Relaxed structures from a DFT study of an In vacancy near the interface of HfO2 on In-terminated InAs(001)

They can include metastable forms and reference structures, such as a clean host or a free molecule. Learned potentials proposed many of the starting structures, and made any amorphous part.

A periodic cell (As80H4Hf84In95O190, charge -1), relaxed in HSE06:
453
Lattice="12.2171 12.2171 0 -12.2171 12.2171 0 -0.5656 0.4822 28.2393" pbc="T T T"
In -6.265 9.533 0.072
O 0.946 12.957 0.057
In 5.914 15.498 0.241
In -0.367 3.15 0.327
In -0.131 14.957 0.282
In -3.514 6.823 0.432
In -2.929 11.895 0.44
In -6.215 15.009 0.412
In -3.659 19.066 0.436
In 9.276 11.906 0.48
In 2.71 6.535 0.834
As -9.533 12.203 0.774
In 2.883 12.305 0.794
In 2.734 18.773 0.768
As -1.581 20.16 1.6
As -4.806 4.88 1.74
As -1.548 7.981 1.66
As 1.224 16.865 1.745
As -4.916 17.104 1.691
As 7.354 10.792 1.811
As -4.949 11.011 1.825
As 10.457 13.805 1.845
As -1.855 13.858 1.846
As 1.308 4.577 1.875
As -7.691 8.03 1.863
As 4.522 8.031 1.883
As 4.575 13.906 1.951
As 1.337 22.816 2.035
As 1.301 10.696 2.065
In -6.459 13.255 2.746
In -8.98 15.036 3.148
In -0.262 6.24 3.249
In -3.277 9.37 3.203
In -0.289 18.493 3.218
In 9.029 9.274 3.254
In 2.904 15.47 3.278
In 8.913 15.472 3.279
In -3.357 15.617 3.257
In -6.299 6.347 3.36
In 5.901 6.324 3.392
In 12.081 12.332 3.406
In -0.237 12.382 3.362
In 2.908 9.284 3.528
In 5.981 12.337 3.458
In -9.192 9.365 3.591
As -7.651 11.172 4.688
As 1.359 1.738 4.815
As -1.774 4.753 4.83
As 4.285 4.783 4.788
As -4.748 7.876 4.835
As -1.807 10.872 4.845
As 1.351 13.937 4.816
As -4.847 14.032 4.768
As -1.737 16.998 4.83
As 4.363 17.02 4.848
As 1.333 19.951 4.816
As 1.279 7.716 4.875
As 7.487 7.835 4.863
As 10.464 10.835 4.856
As 7.477 13.938 4.902
As 4.428 10.863 4.99
In -0.187 3.224 6.327
In -0.234 9.33 6.324
In -6.313 9.497 6.259
In -9.335 12.396 6.302
In -3.352 12.44 6.296
In -6.353 15.548 6.318
In -0.185 15.46 6.332
In -0.168 21.523 6.338
In 2.829 6.243 6.405
In -3.28 6.305 6.354
In 5.976 9.318 6.448
In 2.839 12.423 6.391
In 8.995 12.378 6.412
In 5.89 15.474 6.361
In -3.252 18.504 6.384
In 2.828 18.5 6.414
As -7.807 7.878 7.817
As -10.831 10.833 7.849
As -1.74 13.914 7.824
As -1.683 1.696 7.897
As -4.817 4.8 7.889
As 1.273 4.763 7.944
As -1.736 7.805 7.889
As 4.377 7.796 7.908
As 1.332 10.828 7.866
As -4.77 10.884 7.917
As -7.871 13.981 7.863
As 4.353 13.963 7.913
As -4.82 17.02 7.9
As 1.289 16.989 7.941
As -1.703 20.019 7.898
As 7.492 10.849 7.979
In -3.235 3.265 9.336
In -0.231 12.342 9.343
In -3.235 15.483 9.324
In 2.833 3.248 9.434
In -6.348 6.348 9.403
In -9.326 9.323 9.417
In -3.246 9.306 9.439
In 2.87 9.325 9.431
In -6.362 12.425 9.353
In 5.874 12.391 9.39
In -0.164 24.538 9.368
In -0.224 6.329 9.471
In 5.879 6.302 9.465
In 2.827 15.481 9.456
In -0.21 18.544 9.487
In -3.199 21.49 9.492
As -4.773 13.954 10.797
As 7.448 13.952 10.809
As -7.788 10.835 10.94
As -10.932 13.897 10.905
As 1.258 13.894 10.884
As -1.81 4.815 10.953
As 4.299 4.835 11.001
As -4.807 7.8 11.005
As 1.326 7.851 11.024
As -1.593 10.728 10.95
As 4.417 10.825 10.958
As -1.807 17.025 10.951
As 4.312 17.085 10.975
As -4.795 20.001 11.034
As 1.347 20.072 11.023
As -1.556 22.94 10.974
In -3.274 12.294 12.169
In 8.962 12.29 12.172
In -6.235 15.53 12.314
In 5.974 15.544 12.3
In -0.285 3.217 12.366
In -9.387 12.354 12.366
In 2.808 12.361 12.359
In -0.291 15.429 12.37
In -3.299 6.3 12.587
In 2.79 6.354 12.621
In 5.947 9.344 12.583
In -6.274 9.354 12.569
In -3.289 18.499 12.606
In 2.795 18.572 12.624
In -0.038 9.363 12.727
In -0.012 21.572 12.745
As -7.727 13.895 13.669
As -1.988 13.918 13.731
As 4.477 13.906 13.652
As 10.241 13.922 13.728
As -4.523 10.83 13.908
As 7.701 10.83 13.908
As 1.241 4.621 14.008
As 1.244 16.831 14.004
As -4.878 16.908 14.131
As 7.337 16.919 14.115
As -1.65 7.683 14.162
As -7.916 7.962 14.175
As 4.295 7.955 14.177
As -10.697 11.048 14.227
As 1.498 11.049 14.218
As -1.633 19.886 14.166
In -6.239 12.364 15.136
In 5.976 12.372 15.115
In -9.14 15.394 15.22
In 3.076 15.393 15.226
In -0.383 0.426 15.293
In -0.397 12.642 15.299
In -0.694 5.567 15.511
In -3.685 14.949 15.499
In 8.538 14.966 15.48
In -0.691 17.765 15.514
In -6.634 18.302 15.494
In 5.587 18.308 15.488
In -2.838 9.506 15.639
In -2.826 21.713 15.636
In 3.226 9.724 15.943
In -8.976 9.719 15.954
O -1.159 10.811 16.048
O -1.139 23.014 16.018
O -2.121 4.151 16.113
O 3.918 4.894 16.077
O -2.121 16.349 16.119
O 3.917 17.122 16.067
O -7.075 10.827 16.249
O 5.13 10.832 16.22
O 6.668 13.917 16.432
O -5.548 13.908 16.458
O -9.52 13.953 16.596
O 2.696 13.952 16.6
O -0.16 1.969 16.797
O -0.16 14.18 16.8
H -3.977 9.32 16.915
H 8.252 9.301 16.911
O -2.82 13.937 17.199
O 9.401 13.96 17.174
O 1.572 9.278 17.311
O 1.585 21.485 17.308
O 5.624 6.325 17.645
O -1.295 8.347 17.601
O 5.625 18.552 17.641
O -1.29 20.56 17.594
O -0.43 5.378 17.691
O -3.778 6.542 17.666
Hf -0.279 10.108 17.738
O -0.426 17.582 17.688
O -3.777 18.747 17.654
Hf -0.269 22.323 17.722
Hf -1.505 3.236 17.818
O -8.086 9.054 17.826
O 4.125 9.06 17.806
Hf -1.507 15.441 17.827
Hf -10.767 13.906 18.028
Hf 1.45 13.906 18.036
Hf 3.875 5.285 18.088
Hf 3.868 17.517 18.076
Hf -6.546 10.365 18.205
Hf 5.674 10.372 18.174
O -11.412 11.938 18.292
O 0.792 11.943 18.32
Hf -6.378 14.03 18.293
Hf 5.842 14.036 18.27
O -7.522 15.574 18.337
O 4.705 15.589 18.322
Hf -1.973 6.725 18.51
O -4.688 11.402 18.546
O 7.532 11.401 18.486
O -7.307 12.288 18.527
O 4.908 12.293 18.499
Hf -1.974 18.935 18.498
O 2.284 3.924 18.572
O -2.106 10.894 18.626
O 10.118 10.897 18.571
O 2.285 16.148 18.558
O 2.298 6.543 18.693
O 2.301 18.767 18.703
Hf -3.142 12.717 18.811
Hf 9.078 12.718 18.769
Hf -5.133 6.819 18.993
O -5.292 8.892 18.979
O 6.915 8.89 18.966
Hf -5.127 19.028 18.992
O -2.474 4.589 19.145
Hf 2.581 8.683 19.084
O -2.471 16.8 19.143
Hf 2.572 20.902 19.093
O 0.11 3.098 19.197
O 0.111 15.302 19.204
O -4.666 14.242 19.285
O 7.557 14.251 19.255
Hf 0.777 5.17 19.443
Hf 0.771 17.374 19.445
O -2.186 14.336 19.648
O 10.031 14.339 19.635
O 0.465 9.608 19.677
Hf -3.584 9.971 19.741
Hf 8.64 9.963 19.693
O -9.62 13.517 19.682
O 2.617 13.537 19.678
O 0.476 21.831 19.662
O -9.311 10.595 19.779
O 2.902 10.593 19.767
O -3.202 7.782 19.876
O -3.206 19.99 19.855
O -0.464 6.854 19.984
O -0.463 19.068 19.972
O -4.975 5.088 20.09
O 4.352 5.123 20.065
O -4.979 17.3 20.083
O 4.356 17.358 20.051
O -7.888 7.939 20.231
O 4.325 7.93 20.202
O 5.344 10.463 20.239
Hf 3.494 15.445 20.226
O -6.877 10.45 20.274
Hf -8.755 15.44 20.256
Hf -3.752 15.727 20.323
Hf 8.469 15.718 20.313
Hf -10.995 11.507 20.4
Hf 1.214 11.486 20.414
O 5.065 14.11 20.427
Hf -7.985 12.126 20.488
Hf 4.238 12.133 20.465
O -7.182 14.112 20.454
O -0.481 12.52 20.609
O 11.739 12.537 20.562
O 9.007 11.84 20.674
O -3.213 11.846 20.754
O 2.138 4.916 20.999
O 2.14 17.117 20.993
Hf -0.67 2.381 21.1
O 1.83 7.855 21.114
Hf -0.692 14.594 21.117
O 1.824 20.076 21.109
O -2.001 21.75 21.197
Hf -0.061 8.418 21.273
O -2.009 9.529 21.255
Hf -0.076 20.636 21.253
O -0.289 4.537 21.406
Hf 3.461 6.52 21.434
O -0.295 16.752 21.395
Hf 3.445 18.735 21.426
O -5.347 7.322 21.491
Hf 5.61 8.918 21.512
O -5.349 19.533 21.474
Hf -6.624 8.915 21.558
O -4.562 9.768 21.737
O 7.67 9.775 21.689
O -9.587 12.198 21.84
O 2.637 12.179 21.821
O 1.232 2.528 21.851
O -6.415 12.342 21.921
O 5.786 12.341 21.93
O 1.2 14.733 21.864
O -2.497 3.242 21.979
Hf -3.344 7.956 22.023
Hf 10.546 11.517 22.044
O -5.261 15.513 22.031
O -2.503 15.471 21.98
O 6.969 15.512 22.032
Hf -3.355 20.187 22.008
O -3.344 5.858 22.062
Hf -1.65 11.506 22.107
O -3.352 18.083 22.051
O 0.384 22.661 22.144
O 0.39 10.43 22.176
Hf -5.327 5.314 22.312
O -8.496 15.132 22.312
O 3.726 15.115 22.266
Hf -5.32 17.527 22.342
O -7.223 17.838 22.525
O 4.989 17.843 22.519
Hf -6.713 14.178 22.606
Hf 5.505 14.174 22.605
O -1.374 19.67 22.638
O -1.047 1.17 22.687
O -1.354 7.439 22.659
O -1.089 13.389 22.709
Hf -1.66 5.09 22.818
O -8.001 8.063 22.837
O 4.222 8.061 22.796
Hf -1.675 17.309 22.812
Hf 1.42 4.474 22.895
Hf 1.402 16.682 22.883
Hf -5.084 11.406 23.199
Hf 7.142 11.407 23.208
Hf 2.319 13.67 23.235
O 2.735 5.885 23.331
O -6.666 10.123 23.309
O 5.588 10.091 23.254
O 9 12.289 23.298
Hf -9.904 13.688 23.276
O 2.714 18.109 23.309
O -3.193 12.222 23.463
O 0.065 17.842 23.831
O 0.079 5.619 23.858
Hf 9.793 14.149 23.934
O -3.594 8.043 23.988
Hf -2.389 14.149 24.03
O -3.619 20.284 23.973
O -1.433 22.824 23.974
O -1.145 3.494 24.134
O -1.363 10.617 24.065
O -8.138 13.241 24.116
O -5.529 13.28 24.089
O 4.092 13.276 24.093
O 6.707 13.286 24.104
O -1.143 15.722 24.132
O -5.359 5.377 24.339
O -11.254 12.615 24.327
O 1.008 12.628 24.348
O 1.885 15.385 24.319
Hf 0.658 22.786 24.336
O 1.825 3.19 24.358
Hf 4.551 6.149 24.449
Hf 0.727 10.579 24.408
O -5.393 17.562 24.355
Hf 4.511 18.399 24.424
Hf 4.265 9.245 24.584
Hf -7.982 9.276 24.645
O -2.382 5.718 24.687
O 0.4 8.567 24.74
O 2.75 10.58 24.722
O -2.403 17.947 24.674
O 0.363 20.783 24.679
Hf -1.595 7.802 24.813
O -9.524 10.587 24.753
Hf -1.644 20.024 24.795
O -3.859 15.231 24.878
O 8.39 15.244 24.903
O -4.49 10.514 25.009
O 7.803 10.553 24.982
O 5.77 7.827 25.079
O -6.467 7.854 25.122
O 3.201 7.635 25.304
O 3.172 19.873 25.276
O 4.121 16.79 25.403
O -1.564 13.15 25.546
O 10.597 13.164 25.482
O -8.087 16.781 25.468
Hf -0.622 4.758 25.715
Hf -4.691 8.542 25.728
Hf 7.497 8.588 25.746
Hf -2.609 11.193 25.668
Hf 9.688 11.197 25.71
Hf -0.657 17.018 25.721
Hf -3.995 4.88 25.855
Hf -3.986 17.064 25.919
O -2.493 9.114 26.037
Hf -8.411 12.276 26.048
Hf 3.915 12.255 26.01
Hf -5.237 14.023 25.963
Hf 7.017 14.034 25.972
Hf 1.359 7.322 26.144
O 5.039 10.436 26.074
Hf 1.322 19.582 26.102
O -2.497 21.331 26.052
O -0.67 6.773 26.247
Hf -11.887 13.244 26.23
O 1.357 17.552 26.185
O -0.699 19.026 26.245
O -0.025 23.291 26.211
O 1.354 5.27 26.263
O -7.359 10.421 26.28
O 0.248 11.106 26.348
Hf 0.367 13.218 26.31
O -9.836 13.745 26.272
Hf 2.544 15.9 26.284
Hf 2.612 3.652 26.359
O 2.436 13.676 26.45
O -4.104 6.736 26.632
O -3.98 12.713 26.625
O 0.252 15.337 26.586
O -4.129 18.969 26.621
O 0.118 3.05 26.747
O 8.239 12.715 26.677
O -6.951 13.385 26.725
O 5.295 13.462 26.692
O -2.21 4.438 27.008
O -5.287 15.804 26.975
O 6.903 15.86 26.969
O -2.208 16.556 26.955
H 2.859 18.928 27.419
H 2.864 6.646 27.489
O -5.182 8.864 27.686
O 6.922 8.906 27.674
O -2.129 11.172 27.674
O 10.052 11.164 27.734
O 0.983 20.674 27.734
O 0.995 8.422 27.763
O 3.506 11.511 27.87
O -9.204 11.668 27.876
O 3.415 16.273 27.968
O -8.707 15.892 28.068
In -0.4 10.016 28.207
In 5.176 10.103 28.236
O -11.63 13.009 28.177
In -0.438 22.221 28.166

A periodic cell (As80H4Hf84In95O190, charge -2, net moment 1 μB), relaxed in HSE06:
453
Lattice="12.2171 12.2171 0 -12.2171 12.2171 0 -0.5656 0.4822 28.2393" pbc="T T T"
In -6.242 9.443 0.036
In 5.709 9.553 -0.003
O 0.923 12.954 0.039
O 0.481 0.694 0.159
In -0.241 2.684 0.221
In 5.916 15.429 0.186
In -0.149 14.954 0.269
In -3.498 6.76 0.429
In -2.899 11.896 0.436
In -6.322 15.447 0.413
In -3.585 19.101 0.387
In 9.283 11.89 0.535
In 3.143 5.798 0.634
In 2.86 12.297 0.772
In 2.745 18.733 0.761
As -1.528 7.931 1.639
As -7.846 13.624 1.575
As -4.88 4.878 1.725
As -1.552 20.155 1.653
As 1.198 4.483 1.755
As 4.505 7.782 1.775
As 7.321 10.744 1.812
As -4.826 10.824 1.812
As 1.223 16.839 1.755
As -4.776 17.132 1.765
As -7.719 8.055 1.859
As -1.81 13.805 1.873
As 4.575 13.874 1.942
As 10.265 13.888 1.897
As 1.28 23.112 1.894
As 1.312 10.663 2.055
In -9.24 15.235 3.142
In -0.244 6.188 3.183
In -3.185 9.255 3.241
In -0.294 18.452 3.237
In 9.016 9.276 3.265
In 11.953 12.439 3.34
In -6.308 12.503 3.3
In 2.914 15.439 3.265
In -3.309 15.515 3.285
In 8.786 15.506 3.329
In 5.949 6.33 3.417
In -6.332 6.358 3.357
In 2.91 9.113 3.391
In -9.308 9.493 3.398
In -0.19 12.325 3.396
In 5.958 12.284 3.453
As 1.322 20.004 4.748
As 1.365 1.692 4.822
As -1.768 4.725 4.809
As 4.346 4.701 4.774
As 1.289 7.632 4.844
As 1.375 13.908 4.829
As 4.347 17.012 4.845
As -4.73 7.818 4.855
As 7.52 7.814 4.904
As 4.39 10.748 4.911
As -1.765 10.811 4.874
As 10.456 10.85 4.855
As -7.737 10.935 4.926
As -4.747 13.939 4.865
As 7.405 13.912 4.934
As -1.729 16.941 4.856
In -0.18 3.214 6.318
In -0.188 9.256 6.326
In -6.334 15.455 6.339
In -0.194 21.517 6.313
In 2.847 6.171 6.374
In -3.252 6.25 6.366
In -6.254 9.342 6.395
In 5.96 9.299 6.435
In 2.857 12.338 6.353
In -9.373 12.392 6.383
In -3.255 12.369 6.386
In 8.967 12.369 6.41
In -0.156 15.422 6.355
In 5.848 15.456 6.387
In -3.236 18.461 6.406
In 2.808 18.527 6.361
As -1.679 1.676 7.883
As 1.283 4.734 7.946
As 4.383 7.74 7.888
As -7.827 7.802 7.88
As -1.722 7.767 7.899
As 1.352 10.776 7.87
As -7.862 13.942 7.906
As -1.682 13.881 7.88
As 4.323 13.914 7.907
As -4.814 16.967 7.904
As 1.3 17.001 7.925
As 7.397 16.983 7.898
As -1.697 20 7.899
As 1.357 23.01 7.875
As -4.736 10.837 7.967
As 7.474 10.828 7.977
In -3.227 3.237 9.338
In -3.222 15.445 9.342
In 2.887 9.272 9.43
In -0.187 12.291 9.377
In -6.346 12.379 9.388
In 5.868 12.374 9.393
In 2.82 15.462 9.441
In 5.877 18.507 9.445
In 2.886 21.518 9.443
In -0.184 24.519 9.381
In 2.831 3.23 9.457
In -0.21 6.301 9.483
In 5.886 6.267 9.463
In -3.214 9.257 9.479
In -0.205 18.53 9.492
In -3.209 21.469 9.484
As -4.762 13.922 10.816
As 7.451 13.928 10.81
As -10.935 13.87 10.911
As 1.272 13.88 10.897
As -1.806 4.792 10.957
As 4.305 4.814 11.01
As -4.806 7.772 11.026
As 1.333 7.827 11.036
As -1.578 10.702 10.978
As -7.788 10.807 10.963
As 4.42 10.796 10.954
As -1.803 17.01 10.953
As 4.301 17.044 10.992
As -4.799 19.98 11.03
As 1.34 20.053 11.041
As -1.571 22.918 10.977
In -3.276 12.255 12.201
In 8.946 12.259 12.188
In -6.232 15.506 12.323
In 5.98 15.519 12.309
In -0.283 3.195 12.373
In -9.385 12.339 12.382
In 2.826 12.344 12.365
In -0.291 15.41 12.375
In -3.294 6.275 12.601
In 2.8 6.337 12.635
In -6.259 9.341 12.597
In 5.959 9.338 12.591
In -3.291 18.482 12.607
In 2.797 18.555 12.637
In -0.025 9.346 12.748
In -0.019 21.566 12.756
As -7.719 13.874 13.681
As -1.995 13.911 13.734
As 4.489 13.887 13.663
As 10.232 13.907 13.724
As -4.5 10.786 13.948
As 7.721 10.792 13.933
As 1.252 4.596 14.007
As 1.245 16.812 14.007
As -4.881 16.899 14.131
As 7.337 16.906 14.119
As -1.64 7.661 14.166
As -7.921 7.954 14.183
As 4.297 7.955 14.178
As -10.706 11.041 14.236
As 1.498 11.053 14.223
As -1.633 19.867 14.167
In -6.222 12.34 15.146
In 6.006 12.366 15.116
In -9.123 15.386 15.232
In 3.086 15.387 15.229
In -0.393 0.429 15.304
In -0.399 12.654 15.31
In -0.68 5.548 15.505
In -3.692 14.944 15.508
In 8.54 14.956 15.486
In -0.687 17.752 15.518
In -6.626 18.308 15.498
In 5.593 18.306 15.492
In -2.785 9.434 15.734
In -2.783 21.652 15.715
In 3.229 9.739 15.942
In -8.984 9.716 15.97
O -1.151 10.819 16.049
O -1.131 23.011 16.025
O -2.121 4.146 16.103
O 3.925 4.899 16.066
O -2.129 16.35 16.117
O 3.912 17.127 16.058
O 5.135 10.841 16.213
O -7.087 10.82 16.257
O 6.681 13.924 16.427
O -5.551 13.898 16.46
O -9.516 13.947 16.601
O 2.685 13.954 16.602
O -0.154 1.981 16.787
O -0.162 14.198 16.8
H -4.024 9.326 16.921
H 8.202 9.315 16.907
O -2.82 13.94 17.197
O 9.415 13.952 17.169
O 1.565 9.3 17.308
O 1.576 21.487 17.318
O 5.623 6.343 17.637
O -3.784 6.558 17.649
O -1.329 8.378 17.559
O 5.62 18.558 17.636
O -1.321 20.578 17.565
O -0.429 5.394 17.673
O -0.432 17.59 17.687
O -3.786 18.765 17.654
Hf -0.262 22.342 17.739
Hf -1.504 3.243 17.819
O -8.102 9.056 17.839
O 4.124 9.085 17.794
Hf -0.272 10.139 17.75
Hf -1.515 15.451 17.834
Hf -10.769 13.914 18.031
Hf 1.444 13.931 18.044
Hf 3.869 5.301 18.081
Hf 3.858 17.531 18.068
Hf -6.564 10.368 18.225
Hf 5.678 10.393 18.171
O -11.423 11.946 18.295
O 0.777 11.967 18.322
Hf -6.396 14.03 18.298
Hf 5.853 14.054 18.274
O -7.524 15.583 18.325
O 4.704 15.603 18.305
Hf -1.975 6.737 18.49
O -4.705 11.407 18.548
O 7.536 11.416 18.481
O -7.327 12.288 18.534
O 4.911 12.315 18.49
Hf -1.982 18.946 18.497
O 2.28 3.948 18.557
O -2.121 10.906 18.62
O 10.117 10.904 18.573
O 2.28 16.155 18.551
O 2.306 6.569 18.679
O 2.288 18.773 18.697
Hf -3.159 12.726 18.811
Hf 9.083 12.729 18.778
Hf -5.133 6.816 18.994
O -5.313 8.896 19
O 6.912 8.909 18.969
Hf -5.137 19.047 18.998
O -2.468 4.61 19.125
Hf 2.583 8.707 19.08
O -2.483 16.812 19.134
Hf 2.56 20.907 19.116
O 0.111 3.109 19.193
O 0.1 15.32 19.21
O -4.677 14.249 19.276
O 7.571 14.264 19.252
Hf 0.772 5.186 19.439
Hf 0.765 17.387 19.454
O -2.178 2.14 19.62
O -2.198 14.346 19.646
O 0.457 9.636 19.675
Hf -3.601 9.982 19.747
Hf 8.64 9.976 19.7
O -9.614 13.55 19.672
O 2.613 13.556 19.684
O 0.469 21.828 19.673
O -9.335 10.609 19.792
O 2.898 10.622 19.757
O -3.205 20.005 19.847
O -0.46 6.896 19.945
O -3.208 7.788 19.856
O 4.365 5.144 20.047
O 4.354 17.374 20.039
O -0.468 19.085 19.965
O -4.974 5.084 20.07
O -4.986 17.31 20.075
O -7.909 7.948 20.238
O 4.338 7.962 20.174
O 5.347 10.492 20.229
Hf 3.506 15.457 20.216
O -6.901 10.458 20.287
Hf -8.753 15.456 20.252
Hf -3.769 15.737 20.317
Hf 8.49 15.731 20.32
Hf -11.019 11.511 20.43
Hf 1.213 11.508 20.426
O -7.182 14.116 20.448
O 5.076 14.128 20.407
Hf -8.009 12.141 20.5
Hf 4.245 12.158 20.464
O -0.482 12.544 20.624
O 11.716 12.554 20.553
O -3.229 11.86 20.749
O 9.002 11.851 20.681
O 2.15 4.957 20.972
O 2.139 17.109 20.992
Hf -0.671 2.391 21.108
O 1.832 7.888 21.087
Hf -0.717 14.608 21.131
O 1.817 20.066 21.119
O -2.021 9.541 21.243
O -1.995 21.76 21.195
Hf -0.065 8.437 21.269
Hf -0.08 20.645 21.276
O -0.28 4.59 21.368
Hf 3.472 6.557 21.4
O -0.307 16.769 21.403
Hf 3.452 18.729 21.439
O -5.346 19.55 21.446
O -5.357 7.308 21.479
Hf 5.629 8.952 21.5
Hf -6.625 8.911 21.56
O -4.575 9.767 21.733
O 7.687 9.785 21.68
O 1.231 2.59 21.829
O -9.628 12.245 21.83
O 2.646 12.187 21.824
O -2.443 3.255 21.947
O -6.454 12.345 21.944
O 5.802 12.367 21.924
O 1.166 14.733 21.89
O -3.342 5.846 22.031
Hf -3.352 7.947 21.997
O -5.281 15.521 22.032
O -2.531 15.505 21.971
O 6.982 15.507 22.02
O -3.359 18.1 22.041
Hf -3.353 20.198 22.004
Hf -1.675 11.525 22.108
Hf 10.535 11.532 22.066
O 0.379 10.456 22.162
O 3.723 15.097 22.249
O 0.372 22.681 22.154
Hf -5.319 5.299 22.323
O -8.492 15.165 22.289
Hf -5.325 17.539 22.334
O 4.987 17.791 22.522
O -7.218 17.898 22.514
O -1.37 7.441 22.617
Hf -6.742 14.19 22.621
Hf 5.519 14.18 22.618
O -1.376 19.668 22.637
O -0.934 1.15 22.729
O -1.18 13.414 22.705
Hf -1.656 5.087 22.805
O -7.972 8.008 22.842
O 4.222 8.122 22.758
Hf -1.699 17.314 22.823
Hf 1.411 4.542 22.865
Hf 1.388 16.683 22.883
O 5.616 10.129 23.239
Hf -5.134 11.41 23.236
Hf 7.189 11.441 23.233
Hf 2.33 13.68 23.237
O 2.725 5.958 23.286
O -6.678 10.094 23.319
O 9.037 12.368 23.311
Hf -9.963 13.738 23.282
O 2.711 18.094 23.313
O -3.246 12.215 23.487
O 0.074 5.677 23.837
O 0.047 17.825 23.844
O -3.604 8.017 23.961
O -1.38 10.666 24.049
O -3.63 20.284 23.962
O -1.457 22.795 23.959
O -1.057 3.522 24.106
O -8.199 13.276 24.093
O -5.587 13.269 24.127
O 4.094 13.303 24.115
O 6.677 13.264 24.129
Hf 10.01 14.09 24.115
Hf -2.46 14.155 24.068
O -1.208 15.723 24.154
O 1.892 3.296 24.32
O -5.323 5.322 24.333
O 0.96 12.676 24.306
O 1.883 15.394 24.322
O -5.341 17.564 24.336
Hf 4.505 6.232 24.415
Hf 0.718 10.622 24.386
Hf 4.522 18.37 24.427
Hf 0.627 22.812 24.38
O -11.077 12.605 24.501
O 0.358 8.613 24.649
Hf 4.262 9.309 24.552
O -9.541 10.46 24.552
O -2.375 5.706 24.667
Hf -7.996 9.236 24.656
O 2.746 10.649 24.709
O -2.426 17.951 24.691
O 0.361 20.777 24.683
Hf -1.593 7.79 24.777
Hf -1.652 20.038 24.799
O -3.934 15.194 24.947
O 8.459 15.161 24.904
O 5.76 7.864 25.044
O -4.536 10.485 25.031
O 7.83 10.569 24.976
O -6.45 7.805 25.128
O 3.172 7.724 25.227
O 3.18 19.821 25.289
O -8.038 16.828 25.397
O 4.122 16.771 25.419
Hf -2.647 11.184 25.646
O 10.761 13.1 25.607
O -1.611 13.162 25.561
Hf -0.563 4.784 25.729
Hf -4.665 8.479 25.711
Hf 7.498 8.623 25.72
Hf -0.685 17.027 25.732
Hf 9.782 11.194 25.823
Hf -3.914 4.812 25.852
Hf -4.034 17.047 25.909
O -2.506 9.112 25.992
Hf -8.605 12.258 25.973
Hf 3.941 12.28 26.032
Hf -5.372 13.96 26.039
Hf 7.072 13.997 25.977
Hf 1.317 7.482 26.142
O 5.042 10.45 26.076
Hf 1.314 19.582 26.101
O -2.541 21.282 26.07
O -0.696 6.816 26.239
O 1.342 17.556 26.194
O -0.237 23.143 26.227
Hf 2.589 3.805 26.3
O 1.378 5.437 26.253
O 0.23 11.166 26.303
Hf 0.345 13.238 26.276
Hf 2.528 15.902 26.285
O -0.71 19.03 26.25
O -7.537 10.367 26.354
O 2.427 13.672 26.448
O -9.634 14.028 26.421
O 0.371 3.147 26.646
O -4.065 6.677 26.634
Hf -11.56 13.084 26.636
O 0.241 15.351 26.585
O -4.18 18.948 26.619
O -4.026 12.703 26.66
O 8.304 12.698 26.707
O 5.325 13.484 26.724
O -6.99 13.152 26.762
O -2.148 4.297 26.937
O -5.417 15.793 27.018
O 6.942 15.825 26.963
O -2.23 16.545 26.974
O -10.12 11.732 27.096
H 2.887 7.096 27.358
H 2.894 18.894 27.429
O 0.934 8.623 27.635
O -5.164 8.808 27.672
O 6.926 8.9 27.665
O -2.148 11.153 27.654
O 0.989 20.625 27.769
O 9.972 11.032 27.853
O 3.522 11.508 27.884
O 3.403 16.237 27.976
O -8.751 16.702 28.043
In -0.403 10.063 28.174
In -0.401 22.2 28.197
